Calculated properties

the product complex of the gas-phase abstraction Ru(CH2CHCH2)2(cod) + CH3 → Ru(cyclo[CH2CH2CHCHCH2CHCHCH])(CH2CHCH2)2 + CH4, doublet; cod: 1,5-cyclooctadiene by ωB97X-D3(BJ) -> C-H distance (bond that the reaction breaks) 2.74 Å, C-H Mayer bond order (bond that the reaction breaks) 0.02, C-H distance (bond that the reaction forms) 1.10 Å, C-H Mayer bond order (bond that the reaction forms) 0.99
rhombohedral perovskite LaAlO$_{3}$, La vacancy (V$_{La}$), net magnetization 3 μB (q = 0), 2 μB (q = -1) by DD-r2SCAN (remark: the spin is unsure; from an extrapolated curve; such barriers missed their lab check, and real ones can be far lower) -> classical capture barrier from the configuration-coordinate curves (hole capture at charge -1) 0.00 eV, Marcus capture barrier (hole capture at charge -1) 0.01 eV
neutral aqueous hydrolysis of AlF$_{2}$(H$_{2}$O)–NHAl(OH)$_{2}$(H$_{2}$O) (a cluster mimicking AlN) at the Al–N bond, 3 extra explicit H2O, pure water, hydrolysis reaction by ωB97M-V/C-PCM//B3LYP-D4 (remark: this method missed its lab check; includes the metal's uptake of water; the metal may hold too few waters; forms with a further bridge, which can be much lower, were left out) -> Gibbs energy of the reactant complex relative to the separated reactants (25 °C) -30.2 kJ/mol, Gibbs energy of the transition state relative to the separated reactants (Al-N breaks, 25 °C) 24.5 kJ/mol, Gibbs energy of the product complex relative to the separated reactants (25 °C) -68.7 kJ/mol
niobium carbide (NbC) (space group Fm-3m), Sn replacing Nb (Sn$_{Nb}$) by RPBE on r2SCAN geometries (remark: not checked against measurements; the ideal crystal is unstable in this method) -> solution energy (against bulk Sn and bulk Nb) 5.38 eV
supported Co_3 cluster on bare hex-La$_{2}$O$_{3}$(0001), most stable isomer lying flat on the surface by r2SCAN+rVV10 -> shortest Co-Co distance within the cluster 2.25 Å, shortest distance to a surface O atom 1.86 Å, net Bader charge on the cluster 0.21 e, net Hirshfeld spin moment on the cluster 5.2 μB, adhesion energy against the free cluster frozen in this shape (positive if bound) 4.26 eV
initially bare Al(110), then modified (added F: 17.8 per nm²), recoil ejection of F from the surface, kick along the outward normal to the F atom, which has 2 F-Al bonds to the surface and is outermost, 0.90 nm² cell at 0 K by r2SCAN+rVV10 on r2SCAN geometries (remark: the same calculation in r2SCAN missed its lab check on differences between elements' cohesive energies) -> frozen-atom removal energy (to take neutral F far away with every atom frozen) 8.02 eV
a shorted capacitor of monoclinic (P21/c) HfO2 (001) between Ir(110) electrodes, 8 cation planes thick, clamped to the polar phase's lattice, twofold axis a along the polar phase's long axis, fcc Ir strained to fit the film, abrupt single-domain model by TASK on r2SCAN+rVV10 geometries (remark: the same calculation in HSE06 missed its lab check) -> electron barrier (mean of both interfaces) 2.66 eV, hole barrier (mean of both interfaces) 2.83 eV
clean Ru(0001) surface, band of the skeletal bend at Co bonded to six C and three Ru (mixed with the skeletal bend at Ru bonded to C, O and 9 Ru; one mode per cell) at the reacting site after the step CoCp(CO)2 → Co(C5H5)(CO)* + CO*, slab model with a cell area of 1.0 nm² by r2SCAN+rVV10 (remark: such values missed their lab check in r2SCAN+rVV10; the product may have lower forms) -> harmonic wavenumber 464 cm-1, harmonic wavenumber with D in place of H 463 cm-1
Mo self-diffusion along the coincidence interface of Mo(110) with Ti(0001), surface cell ratio 15:14, misorientation 0.4°, Ti strain ε1 = 1.4%, ε2 = -0.6% by DFT-PBEsol (remark: the same calculation in r2SCAN missed its lab check; an idealized interface; may depend on the cell's width; metastable, as the host can rebuild around the defect; the interface's composition is only metastable; not relaxed in its magnetic state) -> formation energy of the Mo self-interstitial -1.04 eV
As$_{2}$Se$_{3}$ glass, one H2 molecule, lowest-energy site in one cell, centered 3.09 Å from the nearest atom of the pristine glass, shortest contact H–As 3.01 Å by r2SCAN+rVV10 (remark: not checked against measurements; a learned potential made the glass) -> solution energy (from the free gas, negative if bound) -0.07 eV, zero-point correction to the solution energy 0.06 eV
[NiI$_{2}$(H$_{2}$O)$_{4}$] in aqueous solution, octahedral, spin multiplicity 3 by B3LYP-D4/C-PCM with no outer waters -> O-H bond length of the most positive H 0.972 Å, zero-point energy 261.1 kJ/mol, coordination number of Ni 6
Ti(N(CH3)2)2Cl2 adsorbed on Al-terminated Al3Ti(110) precovered with 2.9 N(CH3)2 per nm², periodic surface cell of 1.4 square nanometres by optB88-vdW//rev-vdW-DF2 (remark: the same calculation in rev-vdW-DF2 missed its lab check on clean surfaces; the layer rearranges into a higher form than its reference, and a lower one may exist) -> adsorption energy (negative if bound) -0.83 eV, change in adsorption energy from the clean surface (positive if weaker) 1.40 eV
gaseous AlMe2(dmae), name: (2-dimethylaminoethoxo)dimethylaluminium by binary-encounter-Bethe (BEB) theory on G0W0 levels//ωB97X-D3(BJ) (remark: not checked against measurements) -> electron energy at the peak of the ionization cross section 74 eV
the aqueous cleavage of the Si-N bond of SiF3-N(SiH3)2 (a cluster model of silicon nitride) by acid hydrolysis with H3O⁺, no further explicit waters, etchant at 1 mol/L, associative path by r2SCAN-D4/SMD//B3LYP-D4 (remark: this method missed its lab check; with so few waters the barrier may be far off; ωB97M-V's Si-N barriers are far below those from measured etch rates) -> Gibbs energy barrier at 25 °C (largest rise from the reactants or any minimum reached first) 90.0 kJ/mol, log10 of the Eyring rate per bond in s⁻¹ (25 °C, 1 mol/L of etchant) -3.0
amorphous phase of In-Ga-Zn-O with 2:3:1 cation stoichiometry, Ga atom (bonded to 4 O at 1.83 to 1.88 Å) (the 2nd highest in coupling of 5 such), quenched structure 3, no defects by LAK on r2SCAN geometries (remark: such values missed their lab check; a learned potential made the glass) -> quadrupole coupling C_Q of ⁷¹Ga 14.6 MHz
α-cristobalite SiO$_{2}$(101) surface with 4.9 single silanols/nm², etch step (*O)SiF3 + HCl(g) + NH3(g) → *OH + NH3(g) + SiClF3(g) (HCl breaking the last Si-O back bond, with NH3 as the proton's relay; once the site has reacted with 2 HF), lateral cell size: 1.63 nm² by rev-vdW-DF2//r2SCAN+rVV10 (remark: r2SCAN+rVV10 missed its lab check on barriers; a higher saddle may lie on the way; a proton is already shared or passed in the adsorbed state; the saddle covers only a later part of the step) -> activation barrier (from the adsorbed state) 1.53 eV